Compound	System	Method	Remark	Result
Si(001)-(2×1) surface terminated with hydrogen except at the reaction site	band of the bend of SiH bonded to Ge and two Si (2 modes per cell) at the reacting site after the step GeH4(g) → GeH3* + H* (at the two atoms of one dimer (bare Si and bare Ge)), lateral cell size 2.4 nm²	PBEsol	not checked against measurements; the product may have lower forms; rough, from few k-points	integrated IR absorption intensity per cell, summed over both in-plane polarisations 610 km/mol
amorphous SiO2 with 4.1 OH per nm²	band of the Si-O stretch of O bonded to Hf and Si (mixed with the Si-O stretch of OH bonded to Si; motion of the slab's own bonds; the higher in wavenumber of 2 such; one mode per cell) at the reacting site after the step O-H* + O-Hf(C5H5)(NMe2)2* → (O)2Hf(C5H5)(NMe2)* + HNMe2 (earlier: HfCp(NMe2)3 binds at O-H and loses NMe2 as HNMe2), 1.5 nm² cell	r2SCAN+rVV10	not checked against measurements; one small patch, and a learned potential made the glass; the product may have lower forms	IR intensity per cell with the field normal to the surface 440 km/mol
β-Si₃N₄(0001) covered with NH₂ (6.0 nm⁻²) and NH (6.0 nm⁻²)	band of the scissor of NH2 bonded to Si (6 modes per cell) at the reacting site after the step N-H* + MoF6 → N-MoF5* + HF, lateral cell size 1.5 nm²	rev-vdW-DF2	not checked against measurements; the product may have lower forms	IR intensity per cell with the field normal to the surface 140 km/mol
hydroxylated (-111)-oriented monoclinic HfO₂ surface with 2.3 × 10¹⁴ terminal and 2.3 × 10¹⁴ bridging OH per cm²	band of the C-O stretch of CO bonded to Mo (the lower in wavenumber of 2 such; 2 modes per cell) at the reacting site after the step Mo(CO)6 → Mo(CO)5* + CO, lateral cell size 1.3 nm²	rev-vdW-DF2	not checked against measurements; the product may have lower forms	IR intensity per cell with the field normal to the surface 260 km/mol